First-principles data

r2SCAN gives LiRhAs (lithium rhodium arsenide) (space group P6_3/mmc, No. 194) a theoretical electronic band gap of 0.00 eV.